First-principles data

With DFT (r2SCAN), we obtain for near-interface N_O after H addition in a stack of amorphous Al2O3 on (001)-oriented bixbyite In2O3 (distance to interface 1: 7.2 Å, bixbyite In2O3 side) (remark: one site in one model; the passivant doesn't stay bonded at the defect; includes a wider rearrangement of the stack; an unsure charge correction; its depth differs with its charge; the same calculation in HSE06 missed its lab check) an ε(+5/0) − E_VBM of bixbyite In2O3 of 0.53 eV.